First-principles data

Crystal, System, Method, Remark, Result
amorphous SiCN:H with a hydrogen content of 39 at.% (simulation cell Si36N22C28H54), "reaction Si-C + HF → Si-F + H-C of one molecule with one Si-C bond, at one 1.89 Å bond picked for a low product, with the attacked Si bonded to 1 H, 1 N and 2 C, and the leaving C to 1 H and 3 Si at angles of 90°, 110° and 146° to the bond, in the product", r2SCAN+rVV10, the glass is a bond-switching model, Bader charge of the attacked Si 2.96 e; Bader charge of the leaving C -1.43 e; Bader charge of the molecule's F -0.87 e; Bader charge of the transferred H 0.00 e
amorphous SiOCN containing 11 atomic percent hydrogen (modeled as Si40O40N18C10H14), "reaction Si-O + H2O → Si-OH + H-O of one molecule with one Si-O bond, at one 1.65 Å bond picked for a low transition state, with the attacked Si bonded to 2 O and 2 N, and the leaving O to 2 Si at an angle of 134° to the bond, before the molecule comes", r2SCAN+rVV10, the glass is a bond-switching model, Bader charge of the attacked Si 3.18 e; Bader charge of the leaving O -1.63 e
porous organosilicate glass (SiCOH) with a CH3:Si ratio of 2:3 (Si27C18O45H54 model), "reaction Si-O + HF → Si-F + H-O of one molecule with one Si-O bond, at one 1.62 Å bond picked for a low transition state, with the attacked Si bonded to 3 O and 1 C, and the leaving O to 2 Si at an angle of 136° to the bond, before the molecule comes", r2SCAN+rVV10, the glass is a bond-switching model, Bader charge of the attacked Si 3.15 e; Bader charge of the leaving O -1.64 e
hydrogenated amorphous silicon nitride (SiN:H) with 20% H (modelled as Si44N62H26), "reaction Si-N + H2 → Si-H + H-N of one molecule with one Si-N bond, at one 1.75 Å bond picked for a low transition state, with the attacked Si bonded to 4 N, and the leaving N to 3 Si at angles of 116° and 133° to the bond, in the product", r2SCAN+rVV10, the glass is a bond-switching model; the attacked bond doesn't fully break, Bader charge of the attacked Si 2.96 e; Bader charge of the leaving N -2.03 e; Bader charge of the molecule's attacking H -0.64 e; Bader charge of the transferred H 0.44 e
organosilicate glass (SiCOH) with one methyl group to each Si (modelled as Si22C22O33H66), "reaction Si-CH3 + NH3 → Si-NH2 + CH4 of one molecule with one Si-CH3 bond, at one 1.84 Å bond picked for a low transition state, with the attacked Si bonded to 3 O and 1 C, and the leaving C to 3 H and 1 Si at angles of 111°, 111° and 112° to the bond, in the product", r2SCAN+rVV10, the glass is a bond-switching model, Bader charge of the attacked Si 3.22 e; Bader charge of the molecule's N -1.64 e
a-SiC:H with 42 at.% H (modeled as Si40C44H60), "reaction Si-C + HF → Si-F + H-C of one molecule with one Si-C bond, at one 1.89 Å bond picked as typical, with the attacked Si bonded to 4 C, and the leaving C to 2 H and 2 Si at angles of 105°, 107° and 115° to the bond, before the molecule comes", r2SCAN+rVV10, the glass is a bond-switching model, Bader charge of the attacked Si 2.75 e; Bader charge of the leaving C -1.40 e
Si32C16O48H32 supercell representing OSG (SiCOH) with one CH2 bridge per three oxygen bridges, "reaction Si-C + HF → Si-F + H-C of one molecule with one Si-C bond, pre-reaction complex at one 1.85 Å Si–C bond chosen for a low-energy transition state, attacked Si bonded to 2 O and 2 C, leaving C bonded to 2 H and 2 Si at 107°, 108° and 120° to that bond", r2SCAN+rVV10, the glass is a bond-switching model, Bader charge of the attacked Si 3.04 e; Bader charge of the leaving C -1.45 e; Bader charge of the molecule's F -0.79 e; Bader charge of the transferred H 0.75 e
amorphous SiO2 with one OH group per six Si atoms (Si36O75H6 model), "reaction Si-OH + H2O → Si-OH + H2O of one molecule with one Si-OH bond, at one 1.62 Å bond picked as typical, with the attacked Si bonded to 4 O, and the leaving O to 1 H and 1 Si at an angle of 118° to the bond, with the molecule beside it, before it reacts", r2SCAN+rVV10, the glass is a bond-switching model, Bader charge of the attacked Si 3.26 e; Bader charge of the leaving O -1.47 e; Bader charge of the molecule's O -1.26 e; Bader charge of the transferred H 0.66 e
a-Si2N2O, "reaction Si-O + HCl → Si-Cl + H-O of one molecule with one Si-O bond, at the product geometry following scission of a representative 1.63 Å bond in a 135° Si–O–Si linkage, attacked Si originally attached to 2 O and 2 N, leaving-group O to 2 Si", r2SCAN+rVV10, a learned potential made the glass; the molecule splits at another bond first, Bader charge of the attacked Si 3.10 e; Bader charge of the leaving O -1.49 e; Bader charge of the molecule's Cl -0.78 e; Bader charge of the transferred H 0.65 e
Si52N56H16 supercell representing Si-rich amorphous SiN:H with 13 at% H, "reaction Si-Si + H2O → Si-OH + H-Si of one molecule with one Si-Si bond, at one 2.34 Å bond picked as typical, with the attacked Si bonded to 3 N and 1 Si, and the leaving Si to 2 N and 2 Si at angles of 98°, 118° and 121° to the bond, with the molecule beside it, before it reacts", r2SCAN+rVV10, the glass is a bond-switching model, Bader charge of the attacked Si 2.13 e; Bader charge of the leaving Si 1.78 e; Bader charge of the molecule's O -1.27 e; Bader charge of the transferred H 0.61 e
methylated silica glass (SiCOH) with three Si atoms per methyl group (simulation cell Si30C10O55H30), "reaction Si-O + H2O → Si-OH + H-O of one molecule with one Si-O bond, precursor state, intact molecule beside a representative 1.6 Å bond in a 145° Si–O–Si bridge, target Si bound to 4 O, departing O to 2 Si", r2SCAN+rVV10, the glass is a bond-switching model, Bader charge of the attacked Si 3.27 e; Bader charge of the leaving O -1.63 e; Bader charge of the molecule's O -1.25 e; Bader charge of the transferred H 0.63 e
amorphous SiCN:H with a hydrogen content of 21 at.% (simulation cell Si46N32C26H28), "reaction Si-C + HF → Si-F + H-C of one molecule with one Si-C bond, at one 1.91 Å bond picked as typical, with the attacked Si bonded to 2 N and 2 C, and the leaving C to 4 Si at angles of 98°, 118° and 137° to the bond, before the molecule comes", r2SCAN+rVV10, the glass is a bond-switching model, Bader charge of the attacked Si 2.79 e; Bader charge of the leaving C -2.70 e